DFT results

Ba(NO<sub>3</sub>)Cl (Pnma), substitutional sulfur on the chlorine site
functional: r2SCAN with HSE06 band edges
emission width at 300 K (hole capture at charge -1): 0.57 eV

beta-Si<sub>3</sub>N<sub>4</sub>, hydrogen-vacancy pair (H<sub>i</sub>–V<sub>N</sub>)
functional: DFT-HSE06
metastable transition level above valence band (+2/+1): 2.27 eV
metastable transition level below conduction band (+2/+1): 3.50 eV
metastable transition level above valence band (-1/-2): 3.55 eV
metastable transition level below conduction band (-1/-2): 2.23 eV

BaSr<sub>5</sub>Te<sub>6</sub>(111) surface (C2/m), terminated by Sr<sub>2</sub>Te<sub>2</sub> over BaSrTe<sub>2</sub>
functional: r2SCAN+rVV10
surface energy: 0.62 J/m²

FeAlF5 (Immm), (010) surface, ending in F over FeAlF3, from the bulk band edges
functional: r2SCAN+U
electron affinity: 2.87 eV